DFT results

crystal  symmetry  case  theory  remark  result
Fe2TlSe2  I4/mmm  -  DFT-r2SCAN  doubtful: it relaxed to a cell whose proportions differ from the given one's by over 8%  volume 22 Å³/atom
(100) ordered Mg$_{0.2}$Hg$_{0.4}$Zn$_{0.4}$Te surface  I-4m2, tetragonal  film thickness 4.5 Å  HSEsol  -  calculated smallest direct gap 2.257 eV
Ca$_2$Mg$_5$As$_3$N$_2$  I4/mmm, tetragonal  silicon on the arsenic site (12-fold site), 1 in every 12 substituted  DFT-PBEsol  -  substitution energy 1.9 eV
RhPt  -  slab cut parallel to the (10-11) plane, around 9 Å thick, {533} surface in the parent cubic setting, substitutional Co on the outermost Pt sites  DFT-HSE06  -  calculated band gap 0.0 eV
(010) Ag$_5$Al surface  Cmmm, orthorhombic  film thickness 18.1 Å  SOGGA  -  work function 4.3 eV
ZrPdAg  P4/nmm, tetragonal  -  DFT-r2SCAN  -  density of states within about 0.4 eV of the Fermi level 0.598 states/eV per atom
NaTaBr$_6$  C2/m, monoclinic  -  HSE06+D3  -  lattice constant a 7.043 Å; lattice constant b 11.57 Å; lattice constant c 6.756 Å; density 4.343 g/cm³; mean distance to the nearest neighbour 2.559 Å; β of the conventional cell 108.3 °
BaCo$_2$O$_3$  P2/m, monoclinic  -  DFT-PBEsol  doubtful: it relaxed to a cell whose proportions differ from the given one's by over 8%  magnetic moment 0.4 μB/atom
(10-10) SrAu$_4$CuGa$_2$ surface  R-3m, rhombohedral  film thickness 6.3 Å  DFT-HSE06  -  calculated band gap 0.0 eV
(11-20) ordered Cd$_{0.8}$Zn$_{0.2}$S surface  R3m, rhombohedral  film thickness 8.1 Å  DFT-HSE06  -  calculated band gap 2.8 eV
(010) CrIrNi surface  P2$_1$/m, monoclinic  film thickness 6.2 Å  vdW-DF-cx  -  work function 5.1 eV
ordered K$_{0.5}$Na$_{0.5}$RuO$_3$  C2/c, monoclinic  lithium on the sodium site, Li doping level: 16.7%  DFT-PBEsol  not the ground state  net spin moment of the cell 12 μB; largest spin moment on one atom 0.453 μB